Simulation summary

## β-Si3N4(0001) surface with 6.0 NH2 and 6.0 NH groups per nm², surface N atom (bonded to 2 H and Si, and to Al of the adsorbate; donating an H bond to N; 0.1 Å above the adsorbate-free surface's top heavy atom) beside intact adsorbed Al(NMe2)3, surface coverage 0.67 nm⁻²
PBEsol ΔSCF on r2SCAN+rVV10 geometries results
remark: its lab check passed, but had no case like this
N 1s BE (vs. E_vac of the adsorbate-free surface, one-point calibration to experiment): 402.87 eV
XPS chemical shift of N 1s from the substrate component: 2.32 eV

## Mo(PhEt) adsorbed on Mo(321), PhEt: ethylbenzene
RPBE//rev-vdW-DF2 results
remark: the same calculation in rev-vdW-DF2 missed its lab check
formation energy with Mo(s), CH4(g) and H2(g) as reference states: 8.18 eV

## an O dangling bond (backed by one Si) with added H near the interface of SiO2 on Si(001) (model 4), 7.4 Å into the amorphous SiO2 from interface 1
HISS results
remark: one site in one model; a lower structure may be missing; the same calculation in HSE06 missed its lab check
energy of passivation with H2 molecules as the source or sink of atoms (EF midway between the Si VBM and CBM, negative if exothermic): -2.90 eV

## cassiterite (SnO2), copper at an interstitial site (Cu_i), chemical potentials referenced to the elemental phases
DFT-HSE06 results
remark: a lower state may be missing; not checked against measurements
defect formation energy at mid-gap: 0.35 eV
equilibrium charge state for a mid-gap Fermi level: 2 e
E_form at the VBM (q = +2): -2.52 eV
E_form at the VBM (q = +1): -0.21 eV

## isolated neutral H–Na atom pair, different orbitals for different spins, lowest state found
scalar-relativistic r2SCAN results
expectation value of the S² operator with the atoms 0.25 Å apart: 0.00
expectation value of the S² operator with the atoms 0.3 Å apart: 0.00
expectation value of the S² operator with the atoms 0.35 Å apart: 0.00
expectation value of the S² operator with the atoms 0.4 Å apart: 0.00
expectation value of the S² operator with the atoms 0.45 Å apart: 0.00
expectation value of the S² operator with the atoms 0.5 Å apart: 0.00

## gas-phase reaction CH3CHNCH3 → CH3CHN + CH3
optB88-vdW//PBE0-D3(BJ) results
molar enthalpy of reaction at 298 K: 303.2 kJ mol⁻¹

## the reaction 3 Mo(C6H6)2(g) + 1/3 Si3H8(g) → Mo3Si(s) + 6 C6H6(g) + 4/3 H2(g)
ωB97M-V with measured sublimation enthalpies and rev-vdW-DF2's formation energy of the solid results
remark: this method missed its lab check
change in enthalpy on reaction, ΔH, at 298 K: -7.99 eV

## *CCHO + *O → *CCO + *OH on Ru(10-15)
optB88-vdW//rev-vdW-DF2 results
remark: not checked against measurements
ΔE_rxn (species adsorbed separately): 0.51 eV

## Zr (P63/mmc), interstitial B at the I2 stacking fault on (0001)
PBEsol on r2SCAN geometries results
remark: not checked against measurements
defect–fault interaction energy at the energetically preferred fault site, negative if attractive: -0.122 eV

## Si0.5Ge0.5(100), with OH on each dimer's Si and H on its Ge, on alternate sides of the row, reaction O-H* + MoO2Cl2 → O-MoO2Cl* + HCl (first ligand exchange), in-plane supercell area 1.22 nm²
rev-vdW-DF2//r2SCAN+rVV10 results
remark: r2SCAN+rVV10 missed its lab check on barriers; one random arrangement of the alloy
ΔE‡ (from the adsorbed state): 0.59 eV
ETS − E(separated reactants): -0.16 eV
reverse activation energy from the adsorbed products: 0.67 eV
energetic span of the reaction path, desorption included (largest rise from any state to a later one): 0.59 eV

## gaseous Sb(SH)2, name: bis(sulfanyl)antimony
binary-encounter-Bethe (BEB) theory on Hartree-Fock orbitals with an ωB97M-V threshold results
remark: not checked against measurements
Maxwellian-averaged ionization rate coefficient at an electron temperature of 2 eV: 8.7e-16 m³/s
Maxwellian-averaged ionization rate coefficient at an electron temperature of 3 eV: 5.3e-15 m³/s
Maxwellian-averaged ionization rate coefficient at an electron temperature of 5 eV: 2.7e-14 m³/s
Maxwellian-averaged ionization rate coefficient at an electron temperature of 10 eV: 1.1e-13 m³/s

## In-Lu co-doped wurtzite AlN with 8.33% In and 8.33% Lu on the cation sites, no applied stress, one SQS realization with cell contents Al40In4Lu4N48
DFT-PBEsol results
static dielectric tensor component ε11 = ε22 at constant strain (3 ∥ c): 9.04
c-axis static dielectric constant, strain-clamped: 10.85

## dissociative electron ionisation of an isolated Hf(O)H2 molecule giving neutral HfH2, O⁺ and 2 outgoing electrons
B2GP-PLYP-D3(BJ)//ωB97X-D3(BJ) results
remark: not checked against measurements
thermochemical threshold Eth(0 K): 21.70 eV

## gas-phase reaction AlMe2(nPr) → AlMe2 + nPr
a collision-limit estimate on r2SCAN-D4//PBE0-D3(BJ) results
remark: not checked against measurements
log10 of an upper bound on the high-pressure rate constant in s⁻¹ at 200 °C: -13.5
log10 of an upper bound on the high-pressure rate constant in s⁻¹ at 300 °C: -7.8
log10 of an upper bound on the high-pressure rate constant in s⁻¹ at 400 °C: -3.8

## reaction H2O + Ge(OH)(GeH3)2(SiH3) → GeH4 + Ge(OH)2(GeH3)(SiH3) in aqueous solution, solutes in molecular (undissociated) form, 1 M in pure water, implicit solvation only
DLPNO-CCSD(T)/CBS//B3LYP-D4 plus ωB97M-V/SMD solvation results
remark: checked against only a few measurements
G(products) − G(reactants) at 25 °C: -4.9 kJ mol⁻¹

## amorphous SiO2 structure of typical density obtained via bond-switching moves, one triplet O2 molecule
transition-state theory on r2SCAN on r2SCAN+rVV10 geometries results
remark: the same calculation in r2SCAN+rVV10 missed its lab check on average over such films; the glass is a bond-switching model; the search can miss sites where the gas takes an electron or reacts; uncertain by an order of magnitude or more; this model of silica is too open, and so too permeable
log10 P (P in mol m⁻¹ s⁻¹ Pa⁻¹, dilute gas, 25 °C, median of 5 cells): -27.5
log10 P (P in mol m⁻¹ s⁻¹ Pa⁻¹, dilute gas, 200 °C, median of 5 cells): -23.0
log10 P (P in mol m⁻¹ s⁻¹ Pa⁻¹, dilute gas, 400 °C, median of 5 cells): -20.7
log10 P (P in mol m⁻¹ s⁻¹ Pa⁻¹, dilute gas, 900 °C, median of 5 cells): -18.2